We ran r2SCAN ΔSCF on r2SCAN+rVV10 geometries on a surface Ga atom (bonded to 4 O, and to Cl of the adsorbate; 1.9 Å below the adsorbate-free surface's top heavy atom) beside intact adsorbed BCl3 on bare a-InGaZnO4 surface (adsorption density 0.86 nm⁻²) (remark: its lab check passed, but had no case like this; one small patch, and a learned potential made the glass; partly dissociated, with a bond stretched by over 18%; at best metastable, as a reacted form is lower) and found that its core-level Ga 2p3/2 binding-energy shift (relative to the substrate's own line) is 0.61 eV, its initial-state part of the Ga 2p3/2 shift (relative to the substrate's own line) is 0.40 eV and its final-state (screening) part of the Ga 2p3/2 shift (relative to the substrate's own line) is 0.21 eV.